Calculated properties

formula, space group, system, method, surface energy [J/m2]
quadruple perovskite SrCu3Fe4O12, Im-3, (310) surface, r²SCAN, 1.19
orthorhombic perovskite neodymium scandate(121), -, -, r2SCAN+U, 1.34
BeSiAsP(103), "I2_12_12_1, no. 24", -, r²SCAN, 1.20
intermetallic Li3Cu13(100), "Im-3m, no. 229", -, r²SCAN, 1.43
rubidium scandium oxide RbScO2, "P6_3/mmc, no. 194", (21-30) facet, r²SCAN, 0.73
Ti9O2N4(01-13), "P-3c1, no. 165", -, r²SCAN, 2.31
titanium tantalum oxide TiTa2O6, "C2/m, no. 12", (010) facet, r²SCAN, 0.86
dititanium carbide(0001), "R-3m, no. 166", -, r²SCAN, 1.97
L12 Co3Pt(110), -, -, r²SCAN, 2.39
potassium barium phosphide KBaP, "P-62m, no. 189", (10-11) facet, r²SCAN, 0.38
Hg2Cd3SeS4(001), "I-4m2, no. 119", -, r²SCAN, 0.16
BaSbF5(101), "Pbcm, no. 57", -, r²SCAN, 0.36